## BaPt₂SnBi [P2₁/m, #11]
r²SCAN+rVV10 results
net spin moment: 0.00 μ_B/atom

## Ti3N2 [Immm], (010) surface
r²SCAN+rVV10 results
work function φ: 3.51 eV

## Hf₂AlSi₂(011) surface [Immm, #71]
r2SCAN meta-GGA results
work function φ: 4.17 eV

## ordered Hf₂.₅Zr₀.₅N₂(401) surface [C2/m, #12]
r²SCAN+rVV10 results
E_surf: 2.49 J/m^2